First-principles data

Q: What does DFT-r2SCAN give for hexagonal GaMg₁₄Y in P-6m2?
A: The intensity reflection coefficient at 450 nm is 81 %, the intensity reflection coefficient at 550 nm is 81 %, the intensity reflection coefficient at 633 nm is 83 % and the intensity reflection coefficient at 650 nm is 83 %.